{"formula": "InSn2Au3", "sg": "P-6m2", "xc": "DFT-HSE06", "remark": "doubtful: it includes the strain energy of another functional's geometry", "formation energy [eV per atom]": 0.08}
{"formula": "Hg6S3Se2Te", "sg": "P31m", "xc": "DFT-r2SCAN", "formation energy [eV per atom]": -0.21}
{"formula": "La2NiAg", "sg": "P4/mmm", "xc": "AM05", "remark": "doubtful: it includes the strain energy of another functional's geometry", "formation energy [eV per atom]": -0.18}
{"formula": "Pb2SeS3", "sg": "Fmm2", "xc": "DFT-r2SCAN", "formation energy [eV per atom]": -0.41}
{"formula": "CdGa2Se2Te2", "sg": "C2", "xc": "DFT (LDA)", "formation energy [eV per atom]": -0.43}
{"formula": "PbSi3Ge4", "sg": "R3m", "xc": "rSCAN", "remark": "doubtful: it includes the strain energy of another functional's geometry", "formation energy [eV per atom]": 0.16}
{"formula": "AgKH2", "sg": "C2/m", "xc": "DFT-r2SCAN", "formation energy [eV per atom]": -0.09}
{"formula": "ReTiS3Se", "sg": "P3m1", "xc": "r2SCAN+D3(BJ)", "formation energy [eV per atom]": -0.89}
{"formula": "RhPtB2", "sg": "I-4m2", "xc": "DFT-PBEsol", "formation energy [eV per atom]": -0.03}
{"formula": "Hg4SSe3", "sg": "Pmmm", "xc": "DFT (LDA)", "remark": "doubtful: it includes the strain energy of another functional's geometry", "formation energy [eV per atom]": -0.15}
{"formula": "AgNa3Te", "sg": "P63/m", "xc": "SOGGA", "formation energy [eV per atom]": -0.36}
{"formula": "Al6PSb5", "sg": "P3m1", "xc": "DFT (LDA)", "formation energy [eV per atom]": -0.22}